First-principles data

Within HISS, Ti4AuC2Sb (P-6m2) is found to have a mean density of states in a window of roughly ±0.4 eV centred on EF of 0.423 states/eV per atom.